{"formula": "SbSe2", "sg": "C2/m", "case": "+1% biaxial strain in the (001) plane", "xc": "rev-vdW-DF2", "atomic volume [Å³/atom]": 28.9}
{"formula": "Sc6CrIr5", "sg": "Immm", "xc": "r²SCAN", "atomic volume [Å³/atom]": 17.0}
{"formula": "chalcopyrite cadmium silicon arsenide", "case": "uniaxial strain ∥ [001]: +2%", "xc": "PET-OMAD-S (machine-learned potential)", "atomic volume [Å³/atom]": 23.9}
{"formula": "ScRh4In3", "sg": "R-3m", "xc": "vdW-DF-cx", "atomic volume [Å³/atom]": 16.5}